Computed values

diffusion of the pair of substitutional S and a vacancy on Ir sites along the Σ3 (112)[1-10] symmetric tilt grain boundary in CsCl-type IrAl was studied in RPBE (remark: not checked against measurements), where its energy of the defect at the boundary minus that of the same defect in bulk IrAl equals -0.87 eV.